Crystal	Symmetry	System	Method	Remark	Mean density of states in a window of roughly ±0.4 eV centred on E_F [states/eV per atom]
Sr2Mg3GaSn4	P-4m2	neutral Ga_Sn defect (site 2 of 3), 30-atom simulation cell	LAK	doubtful	0.267
Ti3Te	Pm-3n	neutral Ti_Te defect, 32-atom simulation cell	r²SCAN	-	1.321
Ca2PdCuP2	P-6m2	-	DFT-LDA	doubtful	0.284
Ni2Ge	P6_3/mmc	As_Ge defect, 1 of 12 replaced	r²SCAN	-	0.558